According to HSE06, Al2AsSb [R3m] (with the lattice vectors of Ga2AsSb) has a calculated min. direct gap of 1.397 eV.
According to HSE06, LaLiCdAs2 [P3m1] (+1.5% (0001) biaxial strain, out-of-plane dimension fixed) has a calculated min. direct gap of 1.459 eV, a hole effective mass mh* harmonically averaged over directions of 0.228 m₀, an E_strain of 4.698 meV atom⁻¹ and a half-trace of the in-plane stress tensor (compression negative) of 2.026 GPa.
At the vdW-DF2 level, TaMoCN [P63mc] (P3m1 ordering, 25% unlike pairs) (remark: doubtful: a label or description may not fit the structure that was computed) shows a DOS within ~0.4 eV of EF of 0.502 states/eV per atom.
At the EAM (force field) level, TaMo8 [I4/mmm] (at a pressure of 4.5 GPa) shows a volume per atom of 16 Å³ per atom.
At the PBEsol level, BaTi2SnO6 [P4/mmm] shows a volume per atom of 12 Å³ per atom.
According to r²SCAN, Ba3Lu2S6 [I4/mmm] has a formation enthalpy of -2.4 eV atom⁻¹.
At the PBEsol level, Y2ZnSnO6 [C2/m] (at 5 GPa) shows a median energy of optical excitations of 8.258 eV.
According to r²SCAN, MoRu4Al3 [Cmmm] (Cmmm ordering, 42% unlike pairs) has a formation enthalpy of -0.6 eV atom⁻¹.